Within ωB97M-V/SMD//B3LYP-D4, the first activated complex formed as HCl splits the indium–nitrogen bond of In(NH2)2(NH3)-NHIn(NH2)2(NH3) (a cluster mimicking InN) in aqueous solution (3 further explicit waters, etchant at 1 mol/L, its parts already together, a path on which the metal first binds the new group; at this point: In-Cl forms) is found to have a Wiberg bond index of the In–N bond to the leaving group of 0.45, a partial charge on the central In from IAO population analysis of 1.41 e, an IAO charge on the leaving N of -1.01 e and a Wiberg index of the developing In···Cl bond of 0.21.
Within ωB97M-V/SMD//B3LYP-D4, the first activated complex formed as HF splits the indium–nitrogen bond of InCl2(H2O)-NHIn(OH)2(H2O) (a cluster mimicking InN) in aqueous solution (3 further explicit waters, etchant at 1 mol/L, a path on which the metal first binds the new group; at this point: In-F forms) is found to have a Wiberg bond index of the In–N bond to the leaving group of 0.44, a partial charge on the central In from IAO population analysis of 1.29 e, an IAO charge on the leaving N of -0.99 e and a Wiberg index of the developing In···F bond of 0.12.